According to PBEsol, Sr substituting for Ca in CaAu2Al (R-3m) (1 in 8) has a DOS near EF (about ±0.4 eV) of 0.454 states/eV per atom.
At the r2SCAN level, niobium gallium carbide MAX phase (P63/mmc) shows a DOS near EF (about ±0.4 eV) of 0.387 states/eV per atom.
According to HSE06, TaNbSi2P2 (P4mm) has a DOS near EF (about ±0.4 eV) of 0.178 states/eV per atom.
According to HSE06, Ca2Zn3Al (Cm) has a DOS near EF (about ±0.4 eV) of 0.385 states/eV per atom.
According to LDA+SOC, Pt5Ni4Cu (P4/mmm) has a DOS near EF (about ±0.4 eV) of 1.533 states/eV per atom, a largest atomic spin magnetic moment of 0.254 Bohr magnetons and a maximum magnitude of the site-projected orbital moment of 0.022 Bohr magnetons.
At the HISS level, a magnesium substitutional on germanium (MgGe) in A15 Mo3Ge (site fraction 1/8) shows a DOS near EF (about ±0.4 eV) of 0.380 states/eV per atom.
According to r2SCAN+SOC, ScRhGe (P-62m) has a DOS near EF (about ±0.4 eV) of 0.399 states/eV per atom.
According to LDA, neutral antisite ruthenium on the strontium sublattice (RuSr) in SrRu2IrGa4 (R-3m) (calculated in a cell of 32 atoms) has a DOS near EF (about ±0.4 eV) of 0.655 states/eV per atom.
According to r2SCAN+rVV10, CaCoTeO6 (P312) has a DOS near EF (about ±0.4 eV) of 0.184 states/eV per atom, a spin polarisation in the vicinity of the Fermi level of -84.64 % and a largest atomic spin magnetic moment of 0.848 Bohr magnetons.
At the HISS level, a neutral aluminum-site vacancy (VAl) (site 2 of 6) in Ru3NiAl6 (Amm2) (calculated in a cell of 30 atoms) (remark: doubtful: the average over energy may be far from the value at the Fermi level itself, and can even change the other way) shows a DOS near EF (about ±0.4 eV) of 0.206 states/eV per atom.
According to LDA, a zinc substitutional on copper (ZnCu) in Ca4Cu (P-421c) (dopant: Zn, 12.5%) has a DOS near EF (about ±0.4 eV) of 0.983 states/eV per atom.
According to r2SCAN, As substituting for Co in Heusler FeCo2Ge (Fm-3m) (1 in 16) has a DOS near EF (about ±0.4 eV) of 0.419 states/eV per atom, a spin polarisation in the vicinity of the Fermi level of -29.55 %, a net spin magnetisation per cell of 47.16 Bohr magnetons and a largest atomic spin magnetic moment of 3.158 Bohr magnetons.